| Crystal | Symmetry | Case | Functional | Remark | Formation enthalpy [eV] |
|---|---|---|---|---|---|
| Mg6ZnGa intermetallic | Amm2 | neutral Mg-site vacancy (V_Mg) (site 2 of 4), 32-atom cell, μi = μi(pure element) | LDA | doubtful: it includes the strain energy of another functional's geometry | 0.45 |